DFT results

aqueous [Au(SO4)2(H2O)2]⁻, square planar, singlet, ligand bound by 2 sulfuryl O; ligand, in any protonation state: sulfate by B3LYP-D4/C-PCM with no outer waters → bond length Au–O(sulfuryl) 1.990 Å, length of the Au–O(aqua) bond 2.047 Å